Computed values

SrHg2Ge2 (I4/mmm) by PET-OMAD-S (machine-learned potential) => frequency of the lowest Γ-point optical mode (negative values denote imaginary frequencies) -31.22 cm-1
TaNb2Mn3Co3Ga3 (#44) by DFT (LDA) (remark: doubtful: it includes the strain energy of another functional's geometry) => mixing enthalpy with respect to F-43m TaMnCoGa and F-43m NbMnCoGa -0.268 meV atom⁻¹
Al2SiSe (I-42d) by DFT-r2SCAN => electron band mass 0.36 m0
CsIn5Bi2 (#156) by DFT-PBEsol (remark: without LO-TO splitting) => maximum zone-center phonon frequency (no LO-TO splitting) 161 cm-1
ZrTiBSe (#187) by DFT-r2SCAN => phonon-limited in-plane resistivity ρab at 300 K 24.36 μΩ·cm, phonon resistivity ρph parallel to c at T = 300 K 134.7 μΩ·cm, electron-phonon coupling strength λ 0.383, average distance an electron travels between collisions at 300 K 4.688 nm
SrCa5O6 (#12) by EV93 => calculated E_gap 4.0 eV
Zr2AlN (R-3m), on the lattice of Ti2AlN by DFT-HSE06 => density of states within about 0.2 eV of the Fermi energy 0.240 states/eV per atom, avg. Fermi velocity vF 6.604 10⁵ m/s
RbAgAlF6 (C2) by optB88-vdW (remark: doubtful: it includes the strain energy of another functional's geometry) => E_f -2.8 eV/atom